Simulation summary

Calculations on an O atom (bonded to 3 In and 1 Ga; 3.01 Å from the defect) at an O vacancy holding one H (charge +1; as H on metal; the missing O was bonded to 4 In; nearest metals In at 2.2 Å, In at 2.3 Å, In at 2.5 Å, In at 2.5 Å and Ga at 3.5 Å) in amorphous InGaZnO4 of low density (5.53 g/cm³) with LAK on r²SCAN geometries (remark: such values missed their lab check; a learned potential made the glass) yield a C_Q (e²qQ/h) of ¹⁷O of -2.54 MHz.